DFT results

We ran DFT (PBE) on SmPtSn in P-62m (remark: 4f moments left out) and found that its net spin moment is 0.00 μ_B/atom.
We ran hybrid DFT (HSE06) on Lu2Hf2O7 (lutetium hafnate) in Cmmm, #65 and found that its net spin moment is 0.00 μ_B/atom.
We ran DFT (r2SCAN) on Sr2MgUO6 in C2/m, #12 and found that its net spin moment is 0.00 μ_B/atom.
When Ca2TiO4 in I4/mmm, #139 is calculated with DFT (r2SCAN), the net spin moment is 0.00 μ_B/atom.
We ran DFT (r2SCAN) on K3Cu3P2 in R-3m and found that its net spin moment is 0.00 μ_B/atom.
We ran r2SCAN+U on Mn2SiO4 (manganese(II) orthosilicate) in Imma, #74 and found that its net spin moment is 0.00 μ_B/atom.
We ran r2SCAN+rVV10 on LiCuO in P42/ncm and found that its net spin moment is 0.00 μ_B/atom.
When CuInP2Se6 (copper indium selenophosphate) in P31c, #159 is calculated with DFT (PBE), the net spin moment is 0.00 μ_B/atom.
When NbI4 (niobium tetraiodide) in Cmc21, #36 is calculated with r2SCAN+rVV10, the net spin moment is 0.00 μ_B/atom.
We ran r2SCAN+rVV10 on montebrasite (LiAl(PO4)(OH)) and found that its net spin moment is 0.00 μ_B/atom.
We ran DFT (PBE) on Zr2FeOs3 in R-3m, #166 and found that its net spin moment is 0.25 μ_B/atom.
We ran DFT (r2SCAN) on Na2TiO3 in Fddd and found that its net spin moment is 0.00 μ_B/atom.
When Ge3N4 (germanium(IV) nitride) in C2/m, #12 is calculated with DFT (r2SCAN), the net spin moment is 0.00 μ_B/atom.
When TbGa2 in P6/mmm, #191 is calculated with DFT (PBE) (remark: 4f moments left out), the net spin moment is 0.00 μ_B/atom.
We ran r2SCAN+rVV10 on Au3SBr in Pmma, #51 and found that its net spin moment is 0.00 μ_B/atom.
When KLaBiFeO6 in C2/m is calculated with r2SCAN+U, the net spin moment is 0.00 μ_B/atom.
When CsMgAuSe2 in Cccm, #66 is calculated with DFT (r2SCAN), the net spin moment is 0.00 μ_B/atom.
When PdPt4Ga3 in Pbam is calculated with DFT (PBE), the net spin moment is 0.00 μ_B/atom.
When CsCu3O2 in P-3m1 is calculated with DFT (r2SCAN), the net spin moment is 0.00 μ_B/atom.
When Li4AgI5 in R3m, #160 is calculated with r2SCAN+rVV10, the net spin moment is 0.00 μ_B/atom.
We ran DFT (r2SCAN) on Lu2TaO4(AsO4) in P2/c, #13 and found that its net spin moment is 0.00 μ_B/atom.
When GdPt2Si in Pnma, #62 is calculated with DFT (r2SCAN), the net spin moment is 1.79 μ_B/atom.
We ran DFT (r2SCAN) on Ba2CrRuO6 in P-6m2, #187 and found that its net spin moment is 0.00 μ_B/atom.
We ran r2SCAN+rVV10 on BaNiF4 in Cmc21 and found that its net spin moment is 0.00 μ_B/atom.
When MnFeOF5 in P1, #1 is calculated with r2SCAN+rVV10, the net spin moment is 0.00 μ_B/atom.
We ran r2SCAN+rVV10 on cinnabar-type mercuric selenide and found that its net spin moment is 0.00 μ_B/atom.
We ran r2SCAN+rVV10 on K2CoAs2 in Cmcm, #63 and found that its net spin moment is 0.00 μ_B/atom.
When AgCd2GaTe4 in I-4, #82 is calculated with hybrid DFT (HSE06), the net spin moment is 0.00 μ_B/atom.
We ran DFT (r2SCAN) on Rb2Pb2O3 in I213, #199 and found that its net spin moment is 0.00 μ_B/atom.
When Li7Sn in Fm-3m is calculated with DFT (PBE), the net spin moment is 0.00 μ_B/atom.
We ran DFT (r2SCAN) on Sc2FeSi2 in Immm and found that its net spin moment is 0.00 μ_B/atom.
When LiFePdF6 in P42nm, #102 is calculated with DFT (r2SCAN), the net spin moment is 0.33 μ_B/atom.